Computed values

Calculations on an inhibitor layer of iodoethane (bound by EtI → C2H5* + I*) on amorphous HfO2 surface bearing 6.7 OH groups per nm² (1.19 nm² cell) with HSE06-D3(BJ)//r2SCAN+rVV10 (remark: r2SCAN+rVV10 missed its lab check on layers' densities and losses; one patch of a glass that a learned potential made) yield a differential reaction energy per molecule between coverages of 0 and 0.8 nm⁻² of -1.66 eV, a differential reaction energy per molecule between coverages of 0.8 and 1.7 nm⁻² of -1.36 eV and a differential reaction energy per molecule between coverages of 1.7 and 2.5 nm⁻² of -0.29 eV.
Calculations on an inhibitor layer of bis(dimethylamino)dimethylsilane (bound by SiMe2(NMe2)2 → SiC6H17N2* + ½ H2) on clean ruthenium (0001) surface (1.57 nm² cell) with rev-vdW-DF2//r2SCAN+rVV10 (remark: r2SCAN+rVV10 missed its lab check on layers' densities and losses) yield a differential reaction energy per molecule between coverages of 0 and 0.6 nm⁻² of -1.79 eV, a differential reaction energy per molecule between coverages of 0.6 and 1.3 nm⁻² of -1.01 eV, a differential reaction energy per molecule between coverages of 1.3 and 1.9 nm⁻² of -0.57 eV and a differential reaction energy per molecule between coverages of 1.9 and 2.5 nm⁻² of 0.91 eV.
With r2SCAN+rVV10, we obtain for an inhibitor layer of 1,2-ethanedithiol (bound by ethanedithiol → C2H5S2* + ½ H2) on clean copper (111) surface (1.48 nm² cell) (remark: this method missed its lab check on layers' densities and losses) a differential reaction energy per molecule between coverages of 4 and 4.7 nm⁻² of -1.18 eV, a differential reaction energy per molecule between coverages of 4.7 and 5.4 nm⁻² of -1.12 eV, a differential reaction energy per molecule between coverages of 5.4 and 6.1 nm⁻² of -1.55 eV and a differential reaction energy per molecule between coverages of 6.1 and 6.7 nm⁻² of 0.83 eV.
With HSE06-D3(BJ)//r2SCAN+rVV10, we obtain for an inhibitor layer of pyridine (bound by pyridine → pyridine*) on amorphous Al2O3 surface bearing 7.2 OH groups per nm² (1.11 nm² cell) (remark: r2SCAN+rVV10 missed its lab check on layers' densities and losses; one more molecule would fit; one patch of a glass that a learned potential made; the slab has a lower form) a differential reaction energy per molecule between coverages of 0 and 0.9 nm⁻² of -1.44 eV and a differential reaction energy per molecule between coverages of 0.9 and 1.8 nm⁻² of -0.98 eV.